{"formula": "glassy SiAlLaOx (Si:Al:La = 53:37:10)", "xc": "r2SCAN+U with HSE06's shift", "remark": "a learned potential made the glass", "calculated Tauc band gap [eV]": 6.532, "index of refraction at 633 nm": 1.602}
{"formula": "glassy Ge–Te–Se (8 at.% Ge, 32 at.% Te and 60 at.% Se)", "xc": "r2SCAN with HSE06's shift", "calculated Tauc band gap [eV]": 1.150, "index of refraction at 1550 nm": 3.102}
{"formula": "amorphous As14Te86", "xc": "r2SCAN with HSE06's shift", "calculated Tauc band gap [eV]": 0.782, "index of refraction at 1550 nm": 4.316}
{"formula": "amorphous Ga24Sb12Se64", "xc": "r2SCAN with HSE06's shift", "calculated Tauc band gap [eV]": 1.644, "index of refraction at 1550 nm": 2.765}
{"formula": "amorphous Bi57La43 oxide", "xc": "r2SCAN+U with HSE06's shift", "remark": "a learned potential made the glass", "calculated Tauc band gap [eV]": 3.133, "index of refraction at 633 nm": 2.228}
{"formula": "glassy Sb–Te (13 at.% Sb and 87 at.% Te)", "xc": "r2SCAN with HSE06's shift", "calculated Tauc band gap [eV]": 0.688, "index of refraction at 1550 nm": 4.810}
{"formula": "glassy Sb–Te–Se (23 at.% Sb, 19 at.% Te and 58 at.% Se)", "xc": "r2SCAN with HSE06's shift", "calculated Tauc band gap [eV]": 1.090, "index of refraction at 1550 nm": 3.390}
{"formula": "glassy GeTe (atomic ratio Ge:Te = 50:50)", "xc": "r2SCAN with HSE06's shift", "remark": "a learned potential made the glass; this method failed a lab check: Tauc gap, between like materials", "calculated Tauc band gap [eV]": 0.384}
{"formula": "glassy Sb–Se–S (25 at.% Sb, 44 at.% Se and 31 at.% S)", "xc": "r2SCAN with HSE06's shift", "calculated Tauc band gap [eV]": 1.645, "index of refraction at 1550 nm": 2.753}
{"formula": "glassy As–Te–Se (8 at.% As, 27 at.% Te and 65 at.% Se)", "xc": "r2SCAN with HSE06's shift", "calculated Tauc band gap [eV]": 1.246, "index of refraction at 1550 nm": 3.043}
{"formula": "amorphous Si54La39Mg7 oxide", "xc": "r2SCAN+U with HSE06's shift", "remark": "a learned potential made the glass", "calculated Tauc band gap [eV]": 6.154, "index of refraction at 633 nm": 1.771}
{"formula": "glassy In–Sb–Se–S (9 at.% In, 27 at.% Sb, 54 at.% Se and 10 at.% S)", "xc": "r2SCAN with HSE06's shift", "calculated Tauc band gap [eV]": 1.626, "index of refraction at 1550 nm": 2.953}